Ta at the Σ13 (431)[-111] symmetric tilt grain boundary in fcc Cu (1.02 solute atoms per nm²) was studied in RPBE (remark: the same calculation in r2SCAN missed its lab check), where its segregation energy from its most stable site in bulk Cu (negative if bound) (most stable site) equals -0.57 eV.